DFT results

| compound | system | theory | remark | result |
|---|---|---|---|---|
| amorphous SiO2 with 4.1 OH/nm² | reaction O-H* + Hf(NO3)4 → O-Hf(NO3)3* + HNO3 at a full inhibitor layer of (dimethylamino)trimethylsilane (bound by SiMe3(NMe2) + H* → SiC3H9* + C2H7N; 2.8 per nm²), less one molecule per cell,, supercell area 1.45 nm², p_gas = 10 Pa | transition-state theory on r²SCAN+rVV10 | not checked against measurements; one patch of a glass that a learned potential made; the slab has a lower form; with estimated vibrations | Arrhenius activation energy referenced to the adsorbed state at 250 °C 0.33 eV; log₁₀ of the Arrhenius prefactor for the surface reaction starting from the adsorbed state, in s⁻¹, at 250 °C 13.1; common logarithm of the forward reaction rate coefficient (per second, from the adsorbed state) at 250 °C 10.0; log10 of the reverse rate constant in s⁻¹ at 250 °C 12.6; Arrhenius activation energy for product desorption into the gas phase at 250 °C 0.82 eV; log10 A (s⁻¹) for desorption of the gaseous product at 250 °C 18.0 |
| β-Si3N4(0001) with 6.0 OH and 6.0 NH per nm² | reaction O-H* + HfCp2Me2 → O-Hf(C5H5)2Me* + CH4 (HfCp2Me2 = bis(cyclopentadienyl)dimethylhafnium), 1.50 nm² cell, gas at 10 Pa | transition-state theory on ωB97M-V//r²SCAN+rVV10 | r2SCAN+rVV10 missed its lab check on sticking probabilities; the slab has a lower form | Arrhenius activation energy referenced to the adsorbed state at 250 °C 0.53 eV; common logarithm of the forward reaction rate coefficient (per second, from the adsorbed state) at 250 °C 6.9; log10 of the reverse rate constant in s⁻¹ at 250 °C -12.9; log10 of the reactive sticking probability at 250 °C -4.5 |
| Ru(0001) (clean surface) | reaction Ru(EtCp)(dmpd) → C14H19Ru* + H* (by C-H scission; Ru(EtCp)(dmpd) = (2,4-dimethylpentadienyl)(ethylcyclopentadienyl)ruthenium) at a full inhibitor layer of 3-hexyne (bound by hexyne → C6H9* + ½ H2; 3.2 per nm²), supercell area 1.57 nm², p_gas = 10 Pa | transition-state theory on rev-vdW-DF2//r²SCAN+rVV10 | not checked against measurements; with estimated vibrations | Arrhenius activation energy referenced to the adsorbed state at 250 °C 2.17 eV; common logarithm of the forward reaction rate coefficient (per second, from the adsorbed state) at 250 °C -6.9; log10 of the reactive sticking probability at 250 °C -21.0 |
| bare a-Al2O3 | reaction [C4H12NSi]* + Hf(NMe2)4 → NMe2* + [C4H12NSi]Hf(NMe2)3* (Hf(NMe2)4 = tetrakis(dimethylamido)hafnium) at a full inhibitor layer of (dimethylamino)trimethylsilane (bound by SiMe3(NMe2) → SiC4H12N* + CH3*; 0.9 per nm²), supercell area 1.11 nm², p_gas = 10 Pa | transition-state theory on HSE06-D3(BJ)//r²SCAN+rVV10 | not checked against measurements; a higher saddle may lie on the way; an unconfirmed saddle; one patch of a glass that a learned potential made; with estimated vibrations | Arrhenius activation energy referenced to the adsorbed state at 250 °C 1.24 eV; common logarithm of the forward reaction rate coefficient (per second, from the adsorbed state) at 250 °C -1.2; log10 of the reverse rate constant in s⁻¹ at 250 °C 3.9; log10 of the gross forward rate per site in s⁻¹ at 250 °C, not corrected for the reverse reaction -4.7 |